r²SCAN run on PbRh2(SeO3)4 (space group P1) finished: occupation n_6s per Pb atom = 1.9, barycentre of the filled part of the Pb 6s band referenced to the valence band edge Ev = -6.38 eV, occupation n_6p per Pb atom = 0.8, barycentre of the filled part of the Pb 6p band referenced to the valence band edge Ev = -3.98 eV, occupation n_4d per Rh atom = 7.2, barycentre of the filled part of the Rh 4d band referenced to the valence band edge Ev = -2.08 eV
r2SCAN+rVV10 run on C12H16BN6NaS3 (space group P-1) finished: occupation n_2p per B atom = 1.8, barycentre of the filled part of the B 2p band referenced to the valence band edge Ev = -5.67 eV, occupation n_2p per C atom = 2.7, barycentre of the filled part of the C 2p band referenced to the valence band edge Ev = -6.12 eV, occupation n_2p per N atom = 3.3, barycentre of the filled part of the N 2p band referenced to the valence band edge Ev = -6.59 eV
r²SCAN run on Mg2HF3 (space group #38) finished: occupation n_1s per H atom = 1.7, barycentre of the filled part of the H 1s band referenced to the valence band edge Ev = -0.77 eV, occupation n_2p per F atom = 5.9, barycentre of the filled part of the F 2p band referenced to the valence band edge Ev = -3.92 eV
r²SCAN run on LaRu2C2 (space group #70) finished: occupation n_5d per La atom = 2.0, barycentre of the filled part of the La 5d band referenced to the Fermi energy = -3.23 eV, occupation n_4f per La atom = 0.2, barycentre of the filled part of the La 4f band referenced to the Fermi energy = -2.28 eV, occupation n_4d per Ru atom = 6.7, barycentre of the filled part of the Ru 4d band referenced to the Fermi energy = -3.57 eV
r²SCAN run on Zr2TiNiPd3As4 (space group #6) finished: occupation n_4d per Pd atom = 9.2, barycentre of the filled part of the Pd 4d band referenced to the Fermi energy = -3.76 eV, occupation n_4s per As atom = 1.6, barycentre of the filled part of the As 4s band referenced to the Fermi energy = -12.12 eV, occupation n_4p per As atom = 3.8, barycentre of the filled part of the As 4p band referenced to the Fermi energy = -4.19 eV
r²SCAN run on HoMoO4Br (space group #2) finished: occupation n_4p per Br atom = 5.4, barycentre of the filled part of the Br 4p band referenced to the valence band edge Ev = -1.31 eV
r²SCAN run on SrRuAl11 (space group #12) finished: occupation n_4d per Ru atom = 7.7, barycentre of the filled part of the Ru 4d band referenced to the Fermi energy = -2.86 eV, occupation n_3p per Al atom = 2.1, barycentre of the filled part of the Al 3p band referenced to the Fermi energy = -4.15 eV
r²SCAN run on La5AuSi2 (space group #140) finished: occupation n_3p per Si atom = 2.8, barycentre of the filled part of the Si 3p band referenced to the Fermi energy = -2.09 eV
r²SCAN run on AgInO(SeO4) (space group C2/c) finished: occupation n_4p per Se atom = 1.4, barycentre of the filled part of the Se 4p band referenced to the valence band edge Ev = -7.20 eV, occupation n_2p per O atom = 4.9, barycentre of the filled part of the O 2p band referenced to the valence band edge Ev = -3.76 eV
r²SCAN run on CoPtAl2 (space group #123) finished: occupation n_3d per Co atom = 8.0, barycentre of the filled part of the Co 3d band referenced to the Fermi energy = -2.13 eV, occupation n_5d per Pt atom = 9.1, barycentre of the filled part of the Pt 5d band referenced to the Fermi energy = -4.53 eV, occupation n_3p per Al atom = 2.3, barycentre of the filled part of the Al 3p band referenced to the Fermi energy = -4.82 eV
r²SCAN run on NH4Li2Be2F7 (space group #62) finished: occupation n_2p per N atom = 4.2, barycentre of the filled part of the N 2p band referenced to the valence band edge Ev = -5.27 eV, occupation n_1s per H atom = 0.4, barycentre of the filled part of the H 1s band referenced to the valence band edge Ev = -5.28 eV, occupation n_2p per F atom = 5.7, barycentre of the filled part of the F 2p band referenced to the valence band edge Ev = -1.30 eV
r2SCAN+rVV10 run on Mn2PdTe4 (space group Fd-3m) finished: occupation n_5p per Te atom = 4.4, barycentre of the filled part of the Te 5p band referenced to the Fermi energy = -3.25 eV
r²SCAN run on AuGaAl (space group F-43m) finished: occupation n_3p per Al atom = 2.0, barycentre of the filled part of the Al 3p band referenced to the Fermi energy = -4.14 eV
r²SCAN run on NaTm(SO4)2 (space group #11) finished: occupation n_5d per Tm atom = 1.2, barycentre of the filled part of the Tm 5d band referenced to the valence band edge Ev = -4.20 eV, occupation n_3p per S atom = 1.2, barycentre of the filled part of the S 3p band referenced to the valence band edge Ev = -6.27 eV, occupation n_2p per O atom = 4.9, barycentre of the filled part of the O 2p band referenced to the valence band edge Ev = -2.95 eV
r²SCAN run on Mg4In15Ga (space group #123) finished: occupation n_4p per Ga atom = 1.7, barycentre of the filled part of the Ga 4p band referenced to the Fermi energy = -3.65 eV
r2SCAN+U+rVV10 run on MnZrBr6 (space group P-31c) finished: occupation n_3d per Mn atom = 5.2, barycentre of the filled part of the Mn 3d band referenced to the valence band edge Ev = -3.05 eV, occupation n_4d per Zr atom = 2.5, occupation n_4p per Br atom = 5.4, barycentre of the filled part of the Br 4p band referenced to the valence band edge Ev = -1.91 eV
r²SCAN run on SbAs2P (space group #99) finished: occupation n_4p per As atom = 3.2, barycentre of the filled part of the As 4p band referenced to the Fermi energy = -3.75 eV, occupation n_3p per P atom = 3.5, barycentre of the filled part of the P 3p band referenced to the Fermi energy = -3.98 eV
r²SCAN run on Ca2NiRh4Sb3 (space group #115) finished: occupation n_3d per Ni atom = 8.8, barycentre of the filled part of the Ni 3d band referenced to the Fermi energy = -1.76 eV, occupation n_4d per Rh atom = 8.6, barycentre of the filled part of the Rh 4d band referenced to the Fermi energy = -2.71 eV, occupation n_5s per Sb atom = 1.6, barycentre of the filled part of the Sb 5s band referenced to the Fermi energy = -10.39 eV
r²SCAN run on Mg3Ni2Si4 (space group #12) finished: occupation n_3d per Ni atom = 9.0, barycentre of the filled part of the Ni 3d band referenced to the Fermi energy = -2.71 eV, occupation n_3p per Si atom = 3.4, barycentre of the filled part of the Si 3p band referenced to the Fermi energy = -3.93 eV
r2SCAN+rVV10 run on C18H17ClFNOS (space group #4) finished: occupation n_2p per F atom = 5.2, barycentre of the filled part of the F 2p band referenced to the valence band edge Ev = -6.76 eV
r²SCAN run on Nb2Co2Ga (space group P4/mbm) finished: occupation n_4p per Ga atom = 2.4, barycentre of the filled part of the Ga 4p band referenced to the Fermi energy = -3.40 eV
r²SCAN run on Ag2CrTi2S6 (space group #12) finished: occupation n_3p per S atom = 4.7, barycentre of the filled part of the S 3p band referenced to the valence band edge Ev = -3.57 eV
r2SCAN+rVV10 run on CsPdH (space group #63) finished: occupation n_5p per Cs atom = 5.9, barycentre of the filled part of the Cs 5p band referenced to the valence band edge Ev = -8.96 eV, occupation n_4d per Pd atom = 9.6, barycentre of the filled part of the Pd 4d band referenced to the valence band edge Ev = -1.21 eV, occupation n_1s per H atom = 1.3, barycentre of the filled part of the H 1s band referenced to the valence band edge Ev = -4.19 eV
r²SCAN run on LuVO4 (space group Cmcm) finished: occupation n_2p per O atom = 4.8, barycentre of the filled part of the O 2p band referenced to the valence band edge Ev = -1.99 eV
r2SCAN+rVV10 run on Tl5InCl6 (space group #12) finished: occupation n_3p per Cl atom = 5.4, barycentre of the filled part of the Cl 3p band referenced to the valence band edge Ev = -2.68 eV
r²SCAN run on Ba3ScB9O18 (space group P63/m) finished: occupation n_5p per Ba atom = 5.9, barycentre of the filled part of the Ba 5p band referenced to the valence band edge Ev = -9.97 eV, occupation n_3d per Sc atom = 1.1, barycentre of the filled part of the Sc 3d band referenced to the valence band edge Ev = -2.57 eV, occupation n_2p per B atom = 1.1, barycentre of the filled part of the B 2p band referenced to the valence band edge Ev = -4.83 eV
r²SCAN run on CrGePO (space group #129) finished: occupation n_3p per P atom = 3.4, barycentre of the filled part of the P 3p band referenced to the Fermi energy = -4.73 eV, occupation n_2p per O atom = 5.1, barycentre of the filled part of the O 2p band referenced to the Fermi energy = -4.98 eV
r2SCAN+rVV10 run on Ti5Te8 (space group #12) finished: occupation n_3d per Ti atom = 2.9, barycentre of the filled part of the Ti 3d band referenced to the Fermi energy = -2.17 eV, occupation n_5s per Te atom = 1.8, barycentre of the filled part of the Te 5s band referenced to the Fermi energy = -11.53 eV, occupation n_5p per Te atom = 4.4, barycentre of the filled part of the Te 5p band referenced to the Fermi energy = -3.18 eV
r²SCAN run on MgNi9In2 (space group #166) finished: occupation n_3d per Ni atom = 8.9, barycentre of the filled part of the Ni 3d band referenced to the Fermi energy = -1.98 eV, occupation n_5s per In atom = 1.2, barycentre of the filled part of the In 5s band referenced to the Fermi energy = -6.66 eV, occupation n_5p per In atom = 2.4, barycentre of the filled part of the In 5p band referenced to the Fermi energy = -4.34 eV
r2SCAN+rVV10 run on C11H13CrNO5S (space group P-1) finished: occupation n_2p per N atom = 3.5, barycentre of the filled part of the N 2p band referenced to the valence band edge Ev = -6.59 eV, occupation n_1s per H atom = 0.6, barycentre of the filled part of the H 1s band referenced to the valence band edge Ev = -6.33 eV, occupation n_3d per Cr atom = 5.4, barycentre of the filled part of the Cr 3d band referenced to the valence band edge Ev = -1.62 eV
r2SCAN+rVV10 run on AlSnBrCl4 (space group #12) finished: occupation n_3p per Cl atom = 5.5, barycentre of the filled part of the Cl 3p band referenced to the valence band edge Ev = -2.62 eV
r2SCAN+U+rVV10 run on RbCu2HfCl8 (space group #2) finished: occupation n_4p per Rb atom = 6.0, barycentre of the filled part of the Rb 4p band referenced to the valence band edge Ev = -9.62 eV, occupation n_3d per Cu atom = 9.6, barycentre of the filled part of the Cu 3d band referenced to the valence band edge Ev = -2.57 eV, occupation n_5d per Hf atom = 2.4, occupation n_3p per Cl atom = 5.5